Computed values

Compound  Space group  Theory  Result
Mg14GaSb  Amm2, No. 38  r2SCAN meta-GGA  states at the Fermi level per eV per atom of its element (Ga 4s) 0.057; states at the Fermi level per eV per atom of its element (Ga 4p) 0.42; states at the Fermi level per eV per atom of its element (Sb 5s) 0.050; states at the Fermi level per eV per atom of its element (Sb 5p) 0.21
MgCuAgAu  P4/nmm, No. 129  r2SCAN meta-GGA  states at the Fermi level per eV per atom of its element (Cu 3d) 0.083; states at the Fermi level per eV per atom of its element (Ag 4d) 0.035; states at the Fermi level per eV per atom of its element (Au 5d) 0.052
BaAg2Zn3  Cmcm, No. 63  r2SCAN meta-GGA  states at the Fermi level per eV per atom of its element (Ba 5d) 0.91; states at the Fermi level per eV per atom of its element (Ag 4d) 0.041; states at the Fermi level per eV per atom of its element (Zn 3d) 0.006
MgRhCuAu  Pmmm, No. 47  r2SCAN meta-GGA  states at the Fermi level per eV per atom of its element (Rh 4d) 1.28; states at the Fermi level per eV per atom of its element (Cu 3d) 0.24; states at the Fermi level per eV per atom of its element (Au 5d) 0.12
LaY2Te3  P-3m1, No. 164  r²SCAN+rVV10  states at the Fermi level per eV per atom of its element (La 5d) 0.93; states at the Fermi level per eV per atom of its element (La 4f) 0.25; states at the Fermi level per eV per atom of its element (Y 4d) 0.90; states at the Fermi level per eV per atom of its element (Te 5s) 0.008; states at the Fermi level per eV per atom of its element (Te 5p) 0.075
Rh5Si3  Pbam  r2SCAN meta-GGA  states at the Fermi level per eV per atom of its element (Rh 4d) 0.66; states at the Fermi level per eV per atom of its element (Si 3p) 0.16
Y3Cu3Ga8  C2/m, No. 12  r2SCAN meta-GGA  states at the Fermi level per eV per atom of its element (Y 4d) 0.67; states at the Fermi level per eV per atom of its element (Cu 3d) 0.13; states at the Fermi level per eV per atom of its element (Ga 4s) 0.049; states at the Fermi level per eV per atom of its element (Ga 4p) 0.22
YNi4Cu  P-6m2, No. 187  r2SCAN meta-GGA  states at the Fermi level per eV per atom of its element (Y 4d) 0.30; states at the Fermi level per eV per atom of its element (Ni 3d) 0.93; states at the Fermi level per eV per atom of its element (Cu 3d) 0.13